Computed values

InGaZnO₄ (amorphous, low density, 5.53 g/cm³), O atom (bonded to 1 In, 1 Ga and 1 Zn; 3.05 Å from the defect) at interstitial H (charge -1; as H on metal; nearest metals Ga at 1.6 Å, Zn at 2.0 Å, Ga at 2.6 Å, Zn at 3.1 Å and In at 3.2 Å) by LAK on r²SCAN geometries (remark: such values missed their lab check; a learned potential made the glass; usually not the lowest form at this charge) -> ¹⁷O quadrupole coupling constant (C_Q) 5.12 MHz
amorphous InGaZnO_x (In/Ga/Zn molar ratio 2/2/1), O atom (bonded to 1 In and 2 Ga; 3.84 Å from the defect) at interstitial H (charge -1; as H on metal; nearest metals In at 1.7 Å, Ga at 2.5 Å, Ga at 2.6 Å, Zn at 3.2 Å and Ga at 3.3 Å) by LAK on r²SCAN geometries (remark: such values missed their lab check; a learned potential made the glass; usually not the lowest form at this charge; includes a lasting rearrangement of the glass) -> ¹⁷O quadrupole coupling constant (C_Q) 5.00 MHz
amorphous InGaZnO_x (In/Ga/Zn molar ratio 1/1/2), O atom (bonded to 2 In and 2 Zn; 2.77 Å from the defect) at interstitial H (charge +1; as a hydroxyl; nearest metals Zn at 2.5 Å, Zn at 2.6 Å, In at 2.7 Å, In at 2.8 Å and Ga at 2.9 Å) by LAK on r²SCAN geometries (remark: such values missed their lab check; a learned potential made the glass; includes a lasting rearrangement of the glass) -> ¹⁷O quadrupole coupling constant (C_Q) -3.05 MHz
amorphous InGaZnO_x (In/Ga/Zn molar ratio 4/1/1), O atom (bonded to 3 In and 1 Zn; 2.87 Å from the defect) at interstitial H (charge -1; as H on metal; nearest metals In at 1.8 Å, In at 1.9 Å, Zn at 3.1 Å, In at 3.3 Å and Ga at 3.3 Å) by HSE06 on r²SCAN geometries (remark: such values missed their lab check; a learned potential made the glass; usually not the lowest form at this charge) -> ¹⁷O quadrupole coupling constant (C_Q) -1.72 MHz
non-crystalline In-Zn oxide of metal composition In:Zn = 1:3, O atom (bonded to 1 In and 3 Zn; 3.09 Å from the defect) at interstitial H (charge -1; as H on metal; nearest metals Zn at 1.7 Å, Zn at 1.7 Å, Zn at 2.6 Å, Zn at 2.6 Å and Zn at 2.7 Å) by HSE06 on r²SCAN geometries (remark: such values missed their lab check; a learned potential made the glass; usually not the lowest form at this charge) -> ¹⁷O quadrupole coupling constant (C_Q) -1.89 MHz
amorphous-phase Ga₂O₃, O atom (bonded to 4 Ga at 1.93 to 2.17 Å), defect-free quenched configuration #3 by r²SCAN with semicore states (remark: such values missed their lab check; a learned potential made the glass) -> ¹⁷O quadrupole coupling constant (C_Q) 3.41 MHz
amorphous In-Ga-Zn oxide (In:Ga:Zn = 4:2:3), O atom (bonded to 2 In and 1 Ga at 1.88 to 2.11 Å), defect-free, quenched sample 1 by r²SCAN with semicore states (remark: such values missed their lab check; a learned potential made the glass) -> ¹⁷O quadrupole coupling constant (C_Q) 4.27 MHz
non-crystalline In-Zn oxide of metal composition In:Zn = 1:2, O atom (bonded to 2 In and 2 Zn; 3.72 Å from the defect) at interstitial H (charge -1; as H on metal; nearest metals Zn at 1.6 Å, In at 1.9 Å, Zn at 2.7 Å, Zn at 2.8 Å and Zn at 2.8 Å) by LAK on r²SCAN geometries (remark: such values missed their lab check; a learned potential made the glass; the structure isn't a minimum in HSE06; usually not the lowest form at this charge) -> ¹⁷O quadrupole coupling constant (C_Q) 2.18 MHz
amorphous InGaZnO_x (In/Ga/Zn molar ratio 3/1/1), O atom (bonded to 4 Zn; 3.02 Å from the defect) at an O vacancy (charge 0; the missing O was bonded to 1 In and 3 Zn; nearest metals In at 1.2 Å, Zn at 2.0 Å, Zn at 2.4 Å, Zn at 2.8 Å and Zn at 3.3 Å) by LAK on r²SCAN geometries (remark: such values missed their lab check; a learned potential made the glass; the sign means little, as η is near 1) -> ¹⁷O quadrupole coupling constant (C_Q) 0.86 MHz
amorphous In-Ga oxide (In:Ga = 1:5), O atom (bonded to 3 Ga; 2.63 Å from the defect) at an O vacancy holding one H (charge -1; as H on metal; the missing O was bonded to 3 Ga; nearest metals Ga at 1.6 Å, In at 1.8 Å, Ga at 2.1 Å, Ga at 3.1 Å and Ga at 3.4 Å) by r2SCAN (remark: such values missed their lab check; a learned potential made the glass; metals trap two of the electrons, and in HSE06 such forms are almost never as stable as charge +1) -> ¹⁷O quadrupole coupling constant (C_Q) 5.88 MHz, ηQ 0.43
amorphous In-Ga-Zn oxide (In:Ga:Zn = 1:3:6), O atom (bonded to 1 In, 1 Ga and 1 Zn; 3.62 Å from the defect) at interstitial H (charge -1; as a hydroxyl; nearest metals Ga at 2.4 Å, Zn at 2.6 Å, In at 2.7 Å, In at 2.7 Å and Zn at 3.0 Å) by r2SCAN (remark: such values missed their lab check; a learned potential made the glass; metals trap two of the electrons, and in HSE06 such forms are almost never as stable as charge +1) -> ¹⁷O quadrupole coupling constant (C_Q) 3.61 MHz, ηQ 0.83
amorphous InGaZnO_x (In/Ga/Zn molar ratio 3/1/2), O atom (bonded to 2 In and 2 Zn at 2.01 to 2.28 Å), defect-free quenched configuration #7 by r2SCAN (remark: such values missed their lab check; a learned potential made the glass) -> ¹⁷O quadrupole coupling constant (C_Q) -1.52 MHz, ηQ 0.47
amorphous InGaZnO_x (In/Ga/Zn molar ratio 1/3/2), O atom (bonded to 1 In and 3 Zn; 2.80 Å from the defect) at an O vacancy holding one H (charge +1; as H on metal; the missing O was bonded to 2 Ga and 1 Zn; nearest metals Ga at 1.7 Å, Zn at 1.9 Å, Ga at 2.1 Å, Ga at 2.9 Å and In at 3.5 Å) by LAK on r²SCAN geometries (remark: such values missed their lab check; a learned potential made the glass) -> ¹⁷O quadrupole coupling constant (C_Q) 1.63 MHz
amorphous In-Ga-Zn oxide (In:Ga:Zn = 1:2:1), O atom (bonded to 3 Ga and 1 Zn; 3.45 Å from the defect) at an O vacancy holding one H (charge -1; as H on metal; the missing O was bonded to 3 Ga; nearest metals Ga at 1.4 Å, Zn at 2.0 Å, Ga at 2.3 Å, Zn at 3.0 Å and Ga at 3.2 Å) by HSE06 on r²SCAN geometries (remark: such values missed their lab check; a learned potential made the glass; metals trap two of the electrons, and in HSE06 such forms are almost never as stable as charge +1; the sign means little, as η is near 1) -> ¹⁷O quadrupole coupling constant (C_Q) -2.28 MHz
non-crystalline Ga-Zn oxide of metal composition Ga:Zn = 1:5, O atom (bonded to 4 Zn; 2.75 Å from the defect) at an O vacancy (charge +2; the missing O was bonded to 4 Zn; nearest metals Zn at 2.3 Å, Zn at 2.7 Å, Zn at 2.8 Å, Zn at 3.4 Å and Zn at 3.7 Å) by LAK on r²SCAN geometries (remark: such values missed their lab check; a learned potential made the glass) -> ¹⁷O quadrupole coupling constant (C_Q) 2.25 MHz
non-crystalline In-Ga oxide of metal composition In:Ga = 2:1, O atom (bonded to 3 In; 3.73 Å from the defect) at an O vacancy holding two H (charge 0; as two H on metals; the missing O was bonded to 3 In and 1 Ga; nearest metals Ga at 1.9 Å, In at 2.2 Å, In at 2.3 Å, In at 2.5 Å and In at 3.4 Å) by HSE06 on r²SCAN geometries (remark: such values missed their lab check; a learned potential made the glass) -> ¹⁷O quadrupole coupling constant (C_Q) -3.30 MHz
amorphous InGaZnO_x (In/Ga/Zn molar ratio 5/1/3), O atom (bonded to 2 In, 1 Ga and 1 Zn; 3.98 Å from the defect) at interstitial H (charge -1; as a hydroxyl; nearest metals Zn at 2.3 Å, Zn at 2.6 Å, Zn at 2.6 Å, In at 2.7 Å and Ga at 3.0 Å) by LAK on r²SCAN geometries (remark: such values missed their lab check; a learned potential made the glass; it may ionize in a larger cell; metals trap two of the electrons, and in HSE06 such forms are almost never as stable as charge +1; the sign means little, as η is near 1) -> ¹⁷O quadrupole coupling constant (C_Q) -2.12 MHz
amorphous InGaZnO_x (In/Ga/Zn molar ratio 10/1/1), O atom (bonded to 4 In at 2.16 to 2.27 Å), defect-free quenched configuration #3 by r2SCAN (remark: such values missed their lab check; a learned potential made the glass) -> ¹⁷O quadrupole coupling constant (C_Q) -2.14 MHz, ηQ 0.75
amorphous In-Ga oxide (In:Ga = 3:1), O atom (bonded to 2 In and 1 Ga at 1.84 to 2.15 Å) (the higher in coupling of 2 such), defect-free, quenched sample 3 by r2SCAN (remark: such values missed their lab check; a learned potential made the glass) -> ¹⁷O quadrupole coupling constant (C_Q) 4.93 MHz, ηQ 0.55
amorphous In-Ga oxide (In:Ga = 1:1), O atom (bonded to 3 In; 3.49 Å from the defect) at an O vacancy (charge +2; the missing O was bonded to 3 In; nearest metals In at 1.9 Å, In at 2.3 Å, In at 2.4 Å, In at 3.1 Å and Ga at 3.2 Å) by r2SCAN (remark: such values missed their lab check; a learned potential made the glass) -> ¹⁷O quadrupole coupling constant (C_Q) 5.76 MHz, ηQ 0.26
amorphous InGaZnO_x (In/Ga/Zn molar ratio 5/1/6), O atom (bonded to 2 In and 2 Zn; 3.86 Å from the defect) at an O vacancy holding one H (charge -1; as H on metal; the missing O was bonded to 1 In, 1 Ga and 1 Zn; nearest metals Ga at 1.6 Å, In at 2.2 Å, Zn at 2.9 Å, In at 3.3 Å and In at 3.5 Å) by r2SCAN (remark: such values missed their lab check; a learned potential made the glass; it may ionize in a larger cell; metals trap two of the electrons, and in HSE06 such forms are almost never as stable as charge +1) -> ¹⁷O quadrupole coupling constant (C_Q) 4.76 MHz, ηQ 0.59
amorphous InGaZnO_x (In/Ga/Zn molar ratio 2/1/1), O atom (bonded to 2 In and 1 Ga at 1.84 to 2.16 Å), defect-free quenched configuration #2 by r²SCAN with semicore states (remark: such values missed their lab check; a learned potential made the glass) -> ¹⁷O quadrupole coupling constant (C_Q) 5.13 MHz
amorphous InGaZnO_x (In/Ga/Zn molar ratio 1/1/4), O atom (bonded to 2 In and 2 Zn; 2.78 Å from the defect) at an O vacancy holding one H (charge +1; as H on metal; the missing O was bonded to 1 In and 3 Zn; nearest metals Zn at 1.9 Å, Zn at 1.9 Å, Zn at 1.9 Å, In at 2.4 Å and Zn at 3.4 Å) by HSE06 on r²SCAN geometries (remark: such values missed their lab check; a learned potential made the glass; the sign means little, as η is near 1) -> ¹⁷O quadrupole coupling constant (C_Q) -2.21 MHz
amorphous-phase In₂O₃, O atom (bonded to 4 In at 2.11 to 2.23 Å), defect-free quenched configuration #1 by LAK on r²SCAN geometries (remark: such values missed their lab check; a learned potential made the glass; the sign means little, as η is near 1) -> ¹⁷O quadrupole coupling constant (C_Q) -1.96 MHz
amorphous In-Ga-Zn oxide (In:Ga:Zn = 2:1:2), O atom (bonded to 3 In and 1 Zn; 3.52 Å from the defect) at interstitial H (charge -1; as H on metal; nearest metals In at 1.8 Å, Zn at 1.8 Å, In at 3.0 Å, Zn at 3.1 Å and Zn at 3.2 Å) by HSE06 on r²SCAN geometries (remark: such values missed their lab check; a learned potential made the glass; usually not the lowest form at this charge) -> ¹⁷O quadrupole coupling constant (C_Q) 3.95 MHz
amorphous InGaZnO_x (In/Ga/Zn molar ratio 2/1/3), O atom (bonded to 1 In and 3 Zn; 3.18 Å from the defect) at an O vacancy (charge 0; the missing O was bonded to 1 In, 1 Ga and 2 Zn; nearest metals Ga at 1.7 Å, In at 1.9 Å, Zn at 2.0 Å, Zn at 2.6 Å and Ga at 2.8 Å) by LAK on r²SCAN geometries (remark: such values missed their lab check; a learned potential made the glass; it may ionize in a larger cell) -> ¹⁷O quadrupole coupling constant (C_Q) 2.77 MHz